(101)-oriented α-cristobalite SiO2 with a single-silanol surface concentration of 4.9 × 10¹⁴ cm⁻², surface O atom (bonded to H and Si, and to Ga of the adsorbate; donating an H bond to O; 0.1 Å below the adsorbate-free surface's top heavy atom) beside the adsorbed product of the step O-GaEt2* + NH3 → O-GaEt(NH2)* + C2H6 (earlier: GaEt3 binds at O-H and loses Et as C2H6), coverage = 0.61/nm2 by HSE06 ΔSCF on r2SCAN+rVV10 geometries (remark: its lab check passed, but had no case like this; the product may have lower forms) => core-level O 1s binding energy (from the vacuum level of the adsorbate-free surface, calibrated to one measured line) 539.31 eV, core-level O 1s binding-energy shift (relative to the substrate's own line) 1.36 eV
hydroxylated monoclinic HfO2 (001) facet with 7.6 μ-OH groups per nm², surface O atom (bonded to 2 Hf, and to Hf of the adsorbate; 0.1 Å below the adsorbate-free surface's top heavy atom; O-Hf 2.15 to 2.21 Å, O-adsorbate Hf 2.00 Å) beside the adsorbed product of the step O-H* + (O)2Hf(NEtMe)2* → (O)3Hf(NEtMe)* + HNEtMe (earlier: Hf(NEtMe)4 binds at O-H and loses NEtMe as HNEtMe, then the grafted group loses NEtMe as HNEtMe to another O-H), coverage = 0.95/nm2 by r2SCAN ΔSCF on r2SCAN+rVV10 geometries (remark: its lab check passed, but had no case like this; the product may have lower forms) => core-level O 1s binding energy (from the vacuum level of the adsorbate-free surface, calibrated to one measured line) 535.65 eV, core-level O 1s binding-energy shift (relative to the substrate's own line) 0.35 eV, initial-state part of the O 1s shift (relative to the substrate's own line) 0.22 eV, final-state (screening) part of the O 1s shift (relative to the substrate's own line) 0.13 eV